DFT results

With HSE06, we obtain for NiCu2In [P4/mmm] (remark: doubtful: it includes the strain energy of another functional's geometry) a formation energy per atom of -0.07 eV per atom.
With r2SCAN, we obtain for K2AlF6 [P-3m1] a formation energy per atom of -3.09 eV per atom.
With MACE-MPA-0 (machine-learned potential), we obtain for CuAlGaO4 [Imma] a formation energy per atom of -1.99 eV per atom.
With r2SCAN, we obtain for In2Al [C2/m] a formation energy per atom of 0.15 eV per atom.